Calculated properties

According to LDA, a CuInP2S6-type monolayer of CuInP2Se6 at the transition state of uniform reversal with its dipole like the polar form's (the polar form is taken with its dipole pointing up, in an applied vertical field D/ε0, positive upward, atoms held fixed) (remark: not checked against measurements) has an energy relative to its polar form at 2 V/nm of 64.43 meV per 10-atom cell.